1. Hf₄CN₃ (C2/m), +3% biaxial strain in the (001) plane, other dimensions held: PBE (remark: doubtful) ΔE vs. the undeformed cell 38.68 meV atom⁻¹
2. Ni₂PtCo₂ (R3m), +2.4% biaxial strain in the (11-20) plane: EAM (force field) ΔE vs. the undeformed cell 11.81 meV atom⁻¹, average in-plane stress (tensile positive) 6.583 GPa
3. CoNi4Si10 (Immm), -2.4% biaxial strain in the (001) plane: PBEsol (remark: doubtful) ΔE vs. the undeformed cell 14.46 meV atom⁻¹
4. Cs3Cl2Br (Immm), -3.6% uniaxial strain along [100], other dimensions held: PBE ΔE vs. the undeformed cell 4.517 meV atom⁻¹, uniaxial stress (+ tensile, − compressive) -0.763 GPa
5. Cd2ZnS2Se (Imm2), -0.8% biaxial strain in the (010) plane: PBEsol ΔE vs. the undeformed cell 1.050 meV atom⁻¹, average in-plane stress (tensile positive) -0.789 GPa
6. AlGaCu₂O₄ (P3̄m1), -0.5% uniaxial strain along [11-20]: SevenNet-0 (machine-learned potential) ΔE vs. the undeformed cell 0.167 meV atom⁻¹, uniaxial stress (+ tensile, − compressive) -0.998 GPa
7. InCa₃ (Fm3̄m), -0.75% biaxial strain in the (111) plane: CHGNet 0.3.0 (machine-learned potential) ΔE vs. the undeformed cell 0.612 meV atom⁻¹, average in-plane stress (tensile positive) -0.410 GPa
8. Ga6PAs5 (Cm), -0.75% biaxial strain in the (001) plane: GFN1-xTB (tight binding) ΔE vs. the undeformed cell 1.011 meV atom⁻¹, average in-plane stress (tensile positive) -0.922 GPa
9. PtPd2NiSi4 (Pm), -1.5% biaxial strain in the (001) plane: MACE-MPA-0 (machine-learned potential) ΔE vs. the undeformed cell 4.625 meV atom⁻¹, average in-plane stress (tensile positive) -3.533 GPa
10. CuNi₆Co (P4/mmm), +1.6% uniaxial strain along [001]: EAM (force field) ΔE vs. the undeformed cell 1.144 meV atom⁻¹, uniaxial stress (+ tensile, − compressive) 2.107 GPa
11. AlGa₂N₃ (P6₃mc), -1% biaxial strain in the (10-10) plane: MACE-MPA-0 (machine-learned potential) ΔE vs. the undeformed cell 2.517 meV atom⁻¹, average in-plane stress (tensile positive) -3.584 GPa
12. GeSi9 (R3m), -0.8% uniaxial strain along [0001]: PET-OMAD-S (machine-learned potential) ΔE vs. the undeformed cell 0.586 meV atom⁻¹, uniaxial stress (+ tensile, − compressive) -1.169 GPa
13. Cd₂AgCCl (P4/mmm), +1.5% shear strain between [100] and [001]: PBE ΔE vs. the undeformed cell 0.228 meV atom⁻¹, shearing stress (τ) 0.256 GPa
14. Ge7Si (P3m1), +0.5% biaxial strain in the (0001) plane: MACE-MPA-0 (machine-learned potential) ΔE vs. the undeformed cell 0.612 meV atom⁻¹, average in-plane stress (tensile positive) 0.840 GPa
15. W₄SeTe₇ (P3m1), -1% biaxial strain in the (0001) plane: rev-vdW-DF2 ΔE vs. the undeformed cell 2.614 meV atom⁻¹, average in-plane stress (tensile positive) -1.677 GPa
16. NbAl5 (P6322), -1.6% uniaxial strain along [0001]: PBE ΔE vs. the undeformed cell 1.333 meV atom⁻¹, uniaxial stress (+ tensile, − compressive) -2.002 GPa